formula, case, functional, remark, apparent activation energy relative to the gas-phase reactant [eV]
Al(CH3)2I* → Al(CH3)2* + I* on Mo(110), -, optB88-vdW//rev-vdW-DF2, "the same calculation in rev-vdW-DF2 missed its lab check; the path may rise further; only an estimate, as no saddle converged; a reactant or product has no intact minimum", -0.87
reaction Al(acac)(CH3)2* → Al(CH3)2* + acac* on Rh(111), acac: acetylacetonate, RPBE//rev-vdW-DF2, -, 1.38
"loss of one H atom from adsorbed SiH(CH3)3 to the Ru(0001) surface, leaving Si(CH3)3* and H*, at a silicon precoverage of 11.8 atoms per nm²", periodic surface cell of 1.02 square nanometres, optB88-vdW//rev-vdW-DF2, the same calculation in rev-vdW-DF2 missed its lab check on clean surfaces' barriers; the surface itself rearranges; counts from the reactant's rearranged layer, -0.24
surface reaction SiH2I2(ads) → SiH2I(ads) + I(ads) on C49-TiSi2(021) with Si termination (lattice parameters a < c < b), -, RPBE//rev-vdW-DF2, it probably has a faster way to split; the saddle is mainly another motion than the bond's breaking; further bonds break past the saddle, 0.50